Simulation summary

DFT (PBE) predicts that GaAl3B2P6 (space group Cm) (-3% biaxial strain in the (100) plane) has a conduction-band effective mass of 0.32 m₀. rev-vdW-DF2 predicts that GaVSn2 (space group #160) has a volume per atom of 21.0 Å^3/atom.